DFT results

Formula  Symmetry  observed  Theory  Formation energy from the elements [eV atom⁻¹]
Pt2Mo-type VNi2  -  -  MACE-MPA-0 (machine-learned potential)  -0.23
rock-salt RbF  Fm-3m  formation enthalpy = -557.7 kJ/mol (B1, 298.15 K)  SevenNet-l3i5 (machine-learned potential)  -2.71